[DD-RSH-CAM] hexagonal La2O3 (space group P-3m1), Ga on La's site: d_min(Ga–O), q = -2 = 2.04 angstrom, displacement of Ga from the lattice site in charge state -2 = 0.53 angstrom